Simulation summary

* a shorted capacitor of tetragonal (P4mm) PbTiO3 (001) between SrO-ended SrRuO3(001) electrodes, 17 cation planes thick, ending in TiO2, cubic perovskite SrRuO3 strained to fit the film, abrupt single-domain model, with Nb in place of all the outermost cations at its top interface, polarized away from the top interface, reached by spontaneous reversal from the opposite polarity, planes counted from the interface that the polarization points away from: r2SCAN+rVV10 (remark: not checked against measurements) density of states at the Fermi level in cation plane 13 0.34 per eV per cation, density of states at the Fermi level in cation plane 14 0.0048 per eV per cation, density of states at the Fermi level in cation plane 15 0.51 per eV per cation, density of states at the Fermi level in cation plane 16 0.0062 per eV per cation, density of states at the Fermi level in cation plane 17 0.42 per eV per cation